Calculated properties

r2SCAN meta-GGA gives neutral interstitial gallium in monoclinic GaIn<sub>3</sub>N<sub>4</sub> (space group Cm) (32-atom supercell) a calculated largest gap near E<sub>F</sub> of 0.259 eV and a calculated E<sub>gap</sub> (HOMO-LUMO) of 0.000 eV.